DFT results

[ωB97M-V//r2SCAN+rVV10] bare (0001) face of alpha-phase Al2O3, reaction Al* + 3 HCl(g) + 2 NMe3(g) → Al vacancy holding 3 H + AlCl3(NMe3)2(g) at a top Al atom (originally bonded to 3 O), 1.37 nm² surface cell (remark: not checked against measurements): overall ΔE per removed atom = -4.01 eV
[HSE06-D3(BJ)//r2SCAN+rVV10] bulk HfF4 (C2/c), etch reaction HfF4(s) + 2 N2H4(g) → HfF4(N2H4)2(g) (remark: only r2SCAN+rVV10 has a lab check's verdict): overall ΔE per removed atom = 0.23 eV
[ωB97M-V//r2SCAN+rVV10] FeF3(01-12) at its fivefold site, reaction Fe* + 3 F* + CH4(g) → Fe vacancy + FeF2(CH3)(g) + HF(g) at a top Fe atom (originally bonded to 5 F), 1.33 nm² cell (remark: r2SCAN+rVV10 missed its lab check on which materials etch): overall ΔE per removed atom = 6.02 eV
[HSE06-D3(BJ)//r2SCAN+rVV10] GaF3(01-12) at its sixfold site, reaction Ga* + 3 F* + TMEDA(g) → Ga vacancy + GaF3(TMEDA)(g) (TMEDA = tetramethylethylenediamine) at a top Ga atom (originally bonded to 6 F), 2.01 nm² cell (remark: not checked against measurements): overall ΔE per removed atom = 2.01 eV
[ωB97M-V//r2SCAN+rVV10] (111) surface of β-PbF2, reaction Pb* + 2 F* + 2 PMe3(g) → Pb vacancy + PbF2(PMe3)2(g) at a top Pb atom (originally bonded to 7 F), 1.35 nm² surface cell (remark: not checked against measurements; the vacancy's form may be peculiar to r2SCAN+rVV10): overall ΔE per removed atom = 1.44 eV
[HSE06-D3(BJ)//r2SCAN+rVV10] bulk LaCl3 crystal (P63/m), etch reaction LaCl3(s) + 2 CH3OH(g) → LaCl(OCH3)2(g) + 2 HCl(g) (remark: only r2SCAN+rVV10 has a lab check's verdict): overall ΔE per removed atom = 4.75 eV
[RPBE//r2SCAN+rVV10] bulk LiF crystal (Fm-3m), etch reaction LiF(s) + iPrOH(g) → Li(OiPr)(g) + HF(g) (remark: only r2SCAN+rVV10 has a lab check's verdict): overall ΔE per removed atom = 3.05 eV
[HSE06-D3(BJ)//r2SCAN+rVV10] β-ZrF4(100) bearing one additional ZrF4 unit, reaction Zr* + 4 F* + 2 CH3CN(g) → ZrF4(CH3CN)2(g) at the added Zr atom (originally bonded to 6 F), 1.54 nm² surface cell (remark: not checked against measurements): overall ΔE per removed atom = 0.45 eV
[RPBE//r2SCAN+rVV10] bulk ZrO2 crystal (P21/c), etch reaction ZrO2(s) + 4 Htfac(g) → Zr(tfac)4(g) + 2 H2O(g) (tfac = trifluoroacetylacetonate) (remark: only r2SCAN+rVV10 has a lab check's verdict): overall ΔE per removed atom = 0.19 eV
[RPBE//r2SCAN+rVV10] fluorinated bixbyite Y2O3(111), with 3.1 F per nm², reaction Y* + 3 F* + CO(g) → Y vacancy + YF3(CO)(g) at a top Y atom (originally bonded to 3 O and 3 F), 1.94 nm² cell (remark: not checked against measurements): overall ΔE per removed atom = 5.70 eV
[r2SCAN+rVV10] (110) MgF2 surface, reaction Mg* + 2 F* + H(Me2amd)(g) → Mg vacancy + MgF(Me2amd)(g) + HF(g) (Me2amd = N,N'-dimethylacetamidinate) at a top Mg atom (originally bonded to 5 F), 1.58 nm² surface cell (remark: this method missed its lab check on which materials etch): overall ΔE per removed atom = 6.13 eV
[RPBE//r2SCAN+rVV10] bulk CdF2 crystal (Fm-3m), etch reaction CdF2(s) + 2 HBr(g) → CdBr2(g) + 2 HF(g) (remark: only r2SCAN+rVV10 has a lab check's verdict): overall ΔE per removed atom = -0.49 eV
[r2SCAN+rVV10] bulk ScF3 crystal (Pm-3m), etch reaction ScF3(s) + 2 NH3(g) → ScF(NH2)2(g) + 2 HF(g): overall ΔE per removed atom = 6.45 eV
[HSE06-D3(BJ)//r2SCAN+rVV10] InF3(01-12), reaction In* + 3 F* + Hacnac(g) → In vacancy + InF2(acnac)(g) + HF(g) (acnac = 4-iminopent-2-en-2-olate) at a top In atom (originally bonded to 6 F), 1.17 nm² cell (remark: r2SCAN+rVV10 missed its lab check on which materials etch): overall ΔE per removed atom = 3.88 eV
[RPBE//r2SCAN+rVV10] Ni(111) with an adatom, reaction Ni* + 4 PF3(g) → Ni(PF3)4(g) at the added Ni atom (originally bonded to 3 Ni), 1.30 nm² cell (remark: not checked against measurements): overall ΔE per removed atom = -2.39 eV
[rev-vdW-DF2//r2SCAN+rVV10] SnF4(001), reaction Sn* + 4 F* + 2 HBr(g) → Sn vacancy + SnF2Br2(g) + 2 HF(g) at a top Sn atom (originally bonded to 6 F), 1.65 nm² cell (remark: r2SCAN+rVV10 missed its lab check on which materials etch): overall ΔE per removed atom = 2.11 eV
[RPBE//r2SCAN+rVV10] bulk W crystal (Im-3m), etch reaction W(s) + CO(g) → W(CO)(g) (remark: not checked against measurements): overall ΔE per removed atom = 6.28 eV
[HSE06-D3(BJ)//r2SCAN+rVV10] fluorinated MgO(111), with 13.1 F per nm², reaction Mg* + 2 F* + 2 HCl(g) → Mg vacancy + MgCl2(g) + 2 HF(g) at a top Mg atom (originally bonded to 3 O and 3 F), 1.22 nm² cell (remark: r2SCAN+rVV10 missed its lab check on which materials etch): overall ΔE per removed atom = 6.60 eV
[HSE06-D3(BJ)//r2SCAN+rVV10] (111) SrF2 surface, reaction Sr* + 2 F* + HI(g) → Sr vacancy + SrFI(g) + HF(g) at a top Sr atom (originally bonded to 7 F), 1.29 nm² surface cell (remark: r2SCAN+rVV10 missed its lab check on which materials etch): overall ΔE per removed atom = 6.08 eV
[ωB97M-V//r2SCAN+rVV10] (-111) HfF4 surface, reaction Hf* + 4 F* + Hacac(g) → Hf vacancy + HfF3(acac)(g) + HF(g) at a top Hf atom (originally bonded to 6 F), 1.78 nm² surface cell (remark: r2SCAN+rVV10 missed its lab check on which materials etch): overall ΔE per removed atom = 2.57 eV
[rev-vdW-DF2//r2SCAN+rVV10] ZnF2(110) with one added ZnF2 unit, reaction Zn* + 2 F* + 2 SiBr4(g) → ZnBr2(g) + 2 SiFBr3(g) at the added Zn atom (originally bonded to 5 F), 1.65 nm² cell (remark: r2SCAN+rVV10 missed its lab check on which materials etch): overall ΔE per removed atom = -0.71 eV
[HSE06-D3(BJ)//r2SCAN+rVV10] α-AlF3(01-12) at the hexacoordinated surface site, reaction Al* + 3 F* + CO(g) → Al vacancy + AlF3(CO)(g) at a top Al atom (originally bonded to 6 F), 1.92 nm² surface cell (remark: not checked against measurements): overall ΔE per removed atom = 4.61 eV
[rev-vdW-DF2//r2SCAN+rVV10] bulk PdCl2 crystal (Pnnm), etch reaction PdCl2(s) + HNMe2(g) → PdCl(NMe2)(g) + HCl(g) (remark: only r2SCAN+rVV10 has a lab check's verdict; another spin state is close in energy): overall ΔE per removed atom = 2.82 eV
[HSE06-D3(BJ)//r2SCAN+rVV10] YF3(010), reaction Y* + 3 F* + SiBr4(g) → Y vacancy + YF2Br(g) + SiFBr3(g) at a top Y atom (originally bonded to 8 F), 1.66 nm² cell (remark: r2SCAN+rVV10 missed its lab check on which materials etch): overall ΔE per removed atom = 5.44 eV
[rev-vdW-DF2//r2SCAN+rVV10] bulk FeCl2 crystal (C2/m), etch reaction FeCl2(s) + 2 HI(g) → FeI2(g) + 2 HCl(g) (remark: only r2SCAN+rVV10 has a lab check's verdict): overall ΔE per removed atom = 1.69 eV
[ωB97M-V//r2SCAN+rVV10] bulk CaO crystal (Fm-3m), etch reaction CaO(s) + 2 HCl(g) + CO(g) → CaCl2(CO)(g) + H2O(g) (remark: only r2SCAN+rVV10 has a lab check's verdict): overall ΔE per removed atom = 0.56 eV
[HSE06-D3(BJ)//r2SCAN+rVV10] bulk ZnCl2 crystal (Pna21), etch reaction ZnCl2(s) + H2O(g) → ZnCl(OH)(g) + HCl(g) (remark: only r2SCAN+rVV10 has a lab check's verdict): overall ΔE per removed atom = 2.64 eV
[r2SCAN+rVV10] MnCl2(10-14), reaction Mn* + 2 Cl* + H2O(g) → Mn vacancy + MnCl(OH)(g) + HCl(g) at a top Mn atom (originally bonded to 5 Cl), 1.58 nm² cell (remark: this method missed its lab check on which materials etch): overall ΔE per removed atom = 3.68 eV
[ωB97M-V//r2SCAN+rVV10] bulk LaF3 (P-3c1), etch reaction LaF3(s) + 3 NH3(g) → La(NH2)3(g) + 3 HF(g) (remark: only r2SCAN+rVV10 has a lab check's verdict): overall ΔE per removed atom = 9.39 eV
[RPBE//r2SCAN+rVV10] CaF2(111), reaction Ca* + 2 F* + 2 Si(CH3)3(OCH3)(g) → Ca vacancy + Ca(OCH3)2(g) + 2 SiF(CH3)3(g) at a top Ca atom (originally bonded to 7 F), 1.52 nm² cell (remark: r2SCAN+rVV10 missed its lab check on which materials etch): overall ΔE per removed atom = 4.89 eV